Simulation summary

formula; symmetry; system; method; remark; result
Mg3Zn2; Immm; (100) surface, 6.6 Å film; DFT-r2SCAN; -; surface energy γ 0.89 J/m^2
Rb3KZn2SnPb; Pm; -; DFT-HSE06; -; cell volume per atom 40.0 Å^3/atom
cubic CdO2; -; -; WC; -; cell volume per atom 12.5 Å^3/atom
NiAuIn4; P4/mmm; neutral point defect V(In), 24-atom simulation cell, with respect to the elemental phases; SevenNet-0 (machine-learned potential); -; E_f 0.91 eV
WMoGe2Si2(110) surface; P4/mmm; t_film = 9.2 Å; DFT-PBEsol; -; calculated bandgap energy 0.00 eV
Mg4ScZn5; P4/mmm; -; DFT-r2SCAN; -; cell volume per atom 17.5 Å^3/atom
Pd4Au3Al; I4/mmm; neutral point defect Al(Au) (next to 4 Al and 8 Pd), supercell of 32 atoms; DFT-PBEsol; -; mean density of states in a window of roughly ±0.4 eV centred on EF 0.299 states/eV per atom
YbPb3; Pm-3m; (111) surface, 8.3 Å film; TM; -; WF 3.65 eV
Ti2GaC(11-20) surface; R3m; t_film = 9.1 Å; DFT-r2SCAN; -; "mean NN distance 2.202 Å; separation of the film's two opposite outermost atomic planes 7.564 Å; shortest interatomic distance 1.995 Å"
SrZnOTe(11-20) surface; P63mc; t_film = 6.2 Å; HISS; doubtful: it includes the strain energy of another functional's geometry; surface energy γ 0.50 J/m^2
RbSnCl3; P21/m; -; DFT-r2SCAN; -; cell volume per atom 33.3 Å^3/atom
La2SbSe(11-20) surface; R-3m; t_film = 6.6 Å; TM; doubtful: it includes the strain energy of another functional's geometry; surface energy γ 1.06 J/m^2